{"compound": "ordered Sb2S0.5Te2.5", "system": "neutral Sb vacancy (VSb) (site 3 of 4) in a sheet, 20-site supercell, all Δμ = 0 relative to the elemental phases", "method": "PET-OMat-S (machine-learned potential)", "formation energy E_f [eV]": 2.01}
{"compound": "cubic Ag5La", "space_group": "F-43m, #216", "system": "neutral Ag vacancy (VAg) (6-fold site), La-rich case, periodic cell with 24 atoms", "method": "OFR2", "remark": "doubtful: it includes the strain energy of another functional's geometry", "formation energy E_f [eV]": 0.66}